Simulation summary

crystal, symmetry, system, method, result
cubic Mg6Si2N, No. 225, -, r2SCAN meta-GGA, electron phonon coupling lambda 0.45; three lowest branches share of lambda 14 %; superconducting temperature 0.95 K; superconducting temperature anisotropic 1.0 K; superconducting temperature by McMillan's formula 1.1 K; superconducting temperature by Allen and Dynes formula 1.1 K
cubic MgV4S8, No. 216, 300 K, r2SCAN meta-GGA, lattice thermal conductivity 9.7 W/(m K); isotopically pure lattice thermal conductivity 9.7 W/(m K); lattice thermal conductivity in 100 nm grains 4.7 W/(m K); lattice thermal diffusivity 4.9 mm²/s; isochoric heat capacity 1.96 MJ/(m³ K); heat capacity weighted anharmonic linewidth percent of frequency 0.96
orthorhombic HoWB4, No. 55, 600 K, r2SCAN meta-GGA, frequency below which heat is carried in 100 nm grains (50%) 103 cm-1; frequency below which heat is carried in 100 nm grains (90%) 412 cm-1
maricite sodium nickel phosphate, -, -, r²SCAN+U, net magnetic moment 0.00 μB per atom
hexagonal Ca2Au6Ge3, No. 189, -, PBEsol+SOC, electron phonon coupling lambda 0.67; three lowest branches share of lambda 27 %; superconducting temperature 1.6 K; superconducting temperature anisotropic 1.6 K; superconducting temperature by McMillan's formula 1.8 K; superconducting temperature by Allen and Dynes formula 1.9 K
CoIrAsO6, P-31c, at 600 K, r²SCAN+U, frequency below which heat is carried in 100 nm grains (50%) 83 cm-1; frequency below which heat is carried in 100 nm grains (90%) 254 cm-1
Ca6Bi2AsP, P21/c, at 300 K, r²SCAN+rVV10, cubic forces at classical thermal displacements percent of harmonic 19; four phonon percent of heat carrying phonons scattering 13; tunnelling percent of conductivity 22
monoclinic ZrV2Se4, No. 8, 300 K, r2SCAN meta-GGA, median free path (heat carriers) 42 nm; median speed (heat carriers) 2.4 km/s; median lifetime (heat carriers) 15 ps